At the r2SCAN level, Au (Fm-3m, no. 225) ((001)[110] shear loading, all other σij = 0) (remark: past the first instability in r2SCAN) shows a lowest vibrational frequency of a small supercell strained 10.5% in shear (rigid translations removed, imaginary shown as negative) of 0.82 THz.

According to r2SCAN, Si (Fd-3m, no. 227) (strained along the (111) plane normal, no lateral cell relaxation) has a frequency of the softest non-translational phonon mode in a small supercell under 15% tensile strain (negative values denote imaginary modes) of 4.27 THz.

According to r2SCAN, TiN (Fm-3m, no. 225) (under uniaxial compression along [100], all other stress components relaxed) (remark: past the first instability in r2SCAN) has a minimum phonon frequency over q-points commensurate with a small supercell at a compressive strain of 14% (excluding acoustic modes at Γ, imaginary given as negative) of -3.09 THz, a minimum phonon frequency over q-points commensurate with a small supercell at a compressive strain of 16% (excluding acoustic modes at Γ, imaginary given as negative) of -6.61 THz, a minimum phonon frequency over q-points commensurate with a small supercell at a compressive strain of 18% (excluding acoustic modes at Γ, imaginary given as negative) of -12.31 THz and a minimum phonon frequency over q-points commensurate with a small supercell at a compressive strain of 28% (excluding acoustic modes at Γ, imaginary given as negative) of -36.52 THz.

According to r2SCAN, Al (Fm-3m, no. 225) (strained along the (110) plane normal, no lateral cell relaxation) (remark: past the first instability in r2SCAN) has a frequency of the softest non-translational phonon mode in a small supercell under 18% tensile strain (negative values denote imaginary modes) of -1.00 THz and a frequency of the softest non-translational phonon mode in a small supercell under 21% tensile strain (negative values denote imaginary modes) of -1.25 THz.

According to r2SCAN, Ag (Fm-3m, no. 225) ((110)[1-10] shear loading, all other σij = 0) has a lowest vibrational frequency of a small supercell strained 12.2% in shear (rigid translations removed, imaginary shown as negative) of 1.40 THz.

At the r2SCAN level, Ta (Im-3m, no. 229) ((112)[-1-11] shear with a fixed superimposed hydrostatic pressure of 4 GPa, other stresses relaxed to their hydrostatic values, stress and strain in excess of the hydrostatic preload) shows a lowest vibrational frequency of a small supercell strained 10.5% in shear (rigid translations removed, imaginary shown as negative) of 1.34 THz and a lowest vibrational frequency of a small supercell strained 14% in shear (rigid translations removed, imaginary shown as negative) of 0.84 THz.

At the r2SCAN level, Nb (Im-3m, no. 229) ((123)[11-1] shear loading, all other σij = 0) (remark: the structure may change to another form before the highest stress) shows a lowest vibrational frequency of a small supercell strained 24.5% in shear (rigid translations removed, imaginary shown as negative) of 1.64 THz.

According to r2SCAN, WSi2 (I4/mmm) (C11b structure, in hydrostatic tension) (remark: past the first instability in r2SCAN) has a min. phonon freq. (10% avg. linear strain, small-supercell q-points, excl. Γ acoustic modes, imaginary if < 0) of -1.17 THz.